Simulation summary

*CH₃CH → *CH₃C + *H on theta-CuAl₂(001) (Al-terminated) by optB88-vdW//rev-vdW-DF2 (remark: not checked against measurements) -> reaction energy with each species adsorbed separately 0.29 eV